Calculated properties

Q: What does OFR2 give for Cu3AsSe4 [I-42m, No. 121] (+0.8% uniaxial strain along [001])?
A: The average volume per atom is 21.1 Å³ per atom.

Q: What does DFT-r2SCAN give for BaAuMg2Si [I4mm, No. 107] (on the lattice of BaAuIn2Si)?
A: The DOS near E_F (about ±0.2 eV) is 0.391 states/eV per atom, the ħω_p (directional average) is 4.146 eV, the basal-plane Drude plasma energy ħω_p is 3.719 eV, the intraband plasma energy for polarisation parallel to the c axis is 4.890 eV, the direction-averaged ρλ is 19.27 10⁻¹⁶ Ω m² and the basal-plane ρλ is 21.14 10⁻¹⁶ Ω m².

Q: What does DFT-PBEsol give for YGaN2 [P-4m2, No. 115] (-0.5% uniaxial strain along [100])?
A: The average volume per atom is 14.4 Å³ per atom.

Task: estimate the DFT (LDA) result for AuCu4 [I4/m].
Answer: DOS near E_F (about ±0.2 eV) 0.281 states/eV per atom

Task: estimate the PET-OMat-S (machine-learned potential) result for LiBaAlBi2 [I-4m2, No. 119].
Answer: shear modulus (VRH average) 12.65 GPa, VRH-averaged elastic modulus E 33.47 GPa, stiffness matrix element C11 56.82 GPa, stiffness matrix element C12 12.22 GPa, stiffness matrix element C13 24.74 GPa and stiffness matrix element C33 46.19 GPa

Q: What does DFT-HSE06 give for In6AlP5As2 [R3m]?
A: The electron effective mass is 0.08 m_0.

Q: What does GLLB-SC give for BaSI [Immm, No. 71]?
A: The directionally averaged hole effective mass (harmonic mean) is 3.796 m_0.

Q: What does PET-OMat-S (machine-learned potential) give for NbVAu2 [P4/mmm]?
A: The min. optical phonon freq. at Γ (imag. as negative) is 66.89 cm-1.

Q: What does r2SCAN+SOC give for Mn2OSe [P3m1, No. 156] (at 1 GPa)?
A: The magnetization M is 2.49 μB/atom.

Task: estimate the DFT-PBEsol result for MgTaRh2 [I4/mmm].
Answer: bulk modulus 206 GPa

Q: What does SevenNet-l3i5 (machine-learned potential) give for Zr2As [I4/mmm, No. 139] (at 16 GPa)?
A: The min. optical phonon freq. at Γ (imag. as negative) is 104.3 cm-1.

Task: estimate the DFT-r2SCAN result for PtCu2Al [Pmm2, No. 25].
Answer: room-temperature resistivity 6.8 micro-ohm cm